Computed values

r2SCAN+rVV10 run on Rb₂Cd₃SnP₄ (space group #8) finished: average Rb Bader charge = 0.77 e, average Cd Bader charge = 0.56 e, average Sn Bader charge = 0.95 e, average P Bader charge = -1.04 e
r2SCAN meta-GGA run on Ca₂Cu₂In (space group #71) finished: average Ca Bader charge = 1.33 e, average Cu Bader charge = -0.84 e, average In Bader charge = -0.99 e
r2SCAN meta-GGA run on Sr3Ge3Si (space group C2/m) finished: average Sr Bader charge = 1.31 e, average Ge Bader charge = -1.13 e, average Si Bader charge = -0.54 e
r2SCAN meta-GGA run on Ca₃Ni₂PdPt₆ (space group #166) finished: average Ca Bader charge = 1.44 e, average Ni Bader charge = 0.21 e, average Pd Bader charge = -0.43 e, average Pt Bader charge = -0.72 e
r2SCAN+U+rVV10 run on Pb₃MnCl₈ (space group #21) finished: average Pb Bader charge = 1.34 e, average Mn Bader charge = 1.45 e, average Cl Bader charge = -0.68 e
r2SCAN+U+rVV10 run on Cs3Ni2Cl8 (space group C2) finished: average Cs Bader charge = 0.88 e, average Ni Bader charge = 1.19 e, average Cl Bader charge = -0.63 e
r2SCAN meta-GGA run on ZrTi2Nb2 (space group P2/c) finished: average Zr Bader charge = 0.55 e, average Ti Bader charge = 0.60 e, average Nb Bader charge = -0.88 e
r2SCAN meta-GGA run on barium monofluorophosphate (space group #14) finished: average Ba Bader charge = 1.72 e, average P Bader charge = 3.86 e, average O Bader charge = -1.57 e, average F Bader charge = -0.86 e
r2SCAN meta-GGA run on Ca₂AgIn (space group #123) finished: average Ca Bader charge = 1.32 e, average Ag Bader charge = -1.23 e, average In Bader charge = -1.41 e
r2SCAN+U run on Li₄FeAsO₆ (space group #5) finished: average Li Bader charge = 0.90 e, average Fe Bader charge = 1.89 e, average As Bader charge = 2.82 e, average O Bader charge = -1.39 e
r2SCAN meta-GGA run on Rb2LiInF6 (space group Fm-3m) finished: average Rb Bader charge = 0.90 e, average Li Bader charge = 0.93 e, average In Bader charge = 2.16 e, average F Bader charge = -0.82 e
r2SCAN meta-GGA run on monoclinic LuAM finished: average Lu Bader charge = 2.23 e, average Al Bader charge = 2.55 e, average O Bader charge = -1.56 e
r2SCAN meta-GGA run on Ca2Pd4AuSb3 (space group P-4m2) finished: average Ca Bader charge = 1.47 e, average Pd Bader charge = -0.60 e, average Au Bader charge = -0.52 e, average Sb Bader charge = -0.01 e
r2SCAN+rVV10 run on CsCuPuSe₃ (space group #63) finished: average Cs Bader charge = 0.80 e, average Cu Bader charge = 0.37 e, average Pu Bader charge = 1.78 e, average Se Bader charge = -0.98 e
r2SCAN+rVV10 run on I-copper(I) tetrathiomolybdate (space group #121) finished: average Cu Bader charge = 0.53 e, average Mo Bader charge = 1.47 e, average S Bader charge = -0.63 e
r2SCAN meta-GGA run on Y₆Mg₉Co₂ (space group #58) finished: average Y Bader charge = 1.28 e, average Co Bader charge = -2.42 e
r2SCAN+U+rVV10 run on Li₂TlMnCl₆ (space group #2) finished: average Li Bader charge = 0.91 e, average Tl Bader charge = 0.81 e, average Mn Bader charge = 1.61 e, average Cl Bader charge = -0.71 e
r2SCAN+rVV10 run on Ba₂Au₂Sb (space group #12) finished: average Ba Bader charge = 1.31 e, average Au Bader charge = -0.92 e, average Sb Bader charge = -0.77 e
r2SCAN meta-GGA run on Sr₂Pd₃AuSb₄ (space group #115) finished: average Sr Bader charge = 1.45 e, average Pd Bader charge = -0.67 e, average Au Bader charge = -0.71 e, average Sb Bader charge = -0.05 e
r2SCAN meta-GGA run on CaAu₅Al₂ (space group #71) finished: average Ca Bader charge = 1.49 e, average Au Bader charge = -1.07 e, average Al Bader charge = 1.92 e
r2SCAN meta-GGA run on Sc₂MnPd (space group #123) finished: average Sc Bader charge = 1.45 e, average Mn Bader charge = -1.14 e, average Pd Bader charge = -1.76 e
r2SCAN+rVV10 run on Ra₃Ti₂S₇ (space group #139) finished: average Ra Bader charge = 1.54 e, average Ti Bader charge = 1.88 e, average S Bader charge = -1.20 e
r2SCAN meta-GGA run on Ca₃AlSn₂ (space group #62) finished: average Ca Bader charge = 1.35 e, average Al Bader charge = 0.26 e, average Sn Bader charge = -2.15 e
r2SCAN meta-GGA run on Co₂AuZn₃ (space group #65) finished: average Co Bader charge = 0.04 e, average Au Bader charge = -0.84 e, average Zn Bader charge = 0.25 e
r2SCAN meta-GGA run on LaYPdCu (space group Amm2) finished: average La Bader charge = 1.29 e, average Y Bader charge = 1.56 e, average Pd Bader charge = -1.62 e, average Cu Bader charge = -1.23 e
r2SCAN+rVV10 run on Tl2PtCl6 (space group Fm-3m) finished: average Tl Bader charge = 0.79 e, average Pt Bader charge = 1.07 e, average Cl Bader charge = -0.44 e
r2SCAN meta-GGA run on CaLaGa (space group #194) finished: average Ca Bader charge = 1.18 e, average La Bader charge = 1.03 e, average Ga Bader charge = -2.21 e
r2SCAN meta-GGA run on V4FeGaC2 (space group P-6m2) finished: average V Bader charge = 1.17 e, average Fe Bader charge = -0.51 e, average Ga Bader charge = -0.63 e, average C Bader charge = -1.76 e
r2SCAN+rVV10 run on NiPTe (space group Pbcn) finished: average Ni Bader charge = 0.13 e, average P Bader charge = -0.14 e, average Te Bader charge = 0.01 e
r2SCAN+U+rVV10 run on RbMgMnCl₆ (space group #5) finished: average Rb Bader charge = 0.89 e, average Mg Bader charge = 1.74 e, average Mn Bader charge = 1.62 e, average Cl Bader charge = -0.71 e
r2SCAN meta-GGA run on Ta₂FePd₉ (space group #123) finished: average Ta Bader charge = 1.61 e, average Fe Bader charge = 0.73 e, average Pd Bader charge = -0.44 e
r2SCAN meta-GGA run on Li₂EuSiS₄ (space group #121) finished: average Li Bader charge = 0.89 e, average Eu Bader charge = 1.53 e, average Si Bader charge = 2.71 e, average S Bader charge = -1.50 e